Computed values

At the DD-PBE0 on HSE06 geometries level, a nearest-neighbor H_i–N_O pair in ferroelectric orthorhombic HfO2 (charge +1, spin 1/2, on the O site with 3 Hf at a mean 2.10 Å, about C1 symmetry, nucleus: O with 4 Hf at 2.12 to 2.31 Å, 2.56 Å from the atom with the most spin) (remark: this charge is never the stable one; the electron may be partly the host's own) shows an isotropic hyperfine interaction with the oxygen-17 nucleus of -7.85 MHz, a ¹⁷O anisotropic hfi parameter (A∥ − a)/2 of -5.36 MHz, a ¹⁷O nuclear quadrupole coupling e²Qq/h of -0.97 MHz and a spin density integrated over the atom's Voronoi cell of 0.030 electrons.
At the transition-state theory on r2SCAN+rVV10 level, the reaction Si-O + H2 → Si-H + H-O of one molecule with one Si-O bond in reduced-density amorphous SiO2 (scission of one 1.64 Å bond chosen for its low-energy product, with 4 O around the attacked silicon and 2 Si subtending 134° at the leaving oxygen) (remark: not checked against measurements; the glass is a bond-switching model; no tunnelling or back reaction) shows a log₁₀ A (pre-exponential factor A in s⁻¹, with zero-point correction, 900 °C) of 9.5.